compound & symmetry & system & functional & remark & Mo-rich equilibrium activation enthalpy of diffusion via V_P, with its most stable site as the zero of energy [eV] & activation energy for P-vacancy-mediated diffusion at equilibrium under P-rich conditions, referenced to the most stable site [eV] \\
\hline
MoP & P$\bar{6}$m2 & Cu solute, chemical-potential range limited by precipitation of the pure elements or by vacancies forming spontaneously, without other compounds as competing phases & PBEsol on r²SCAN geometries & the same calculation in r2SCAN missed its lab check & 3.62 & 6.86 \\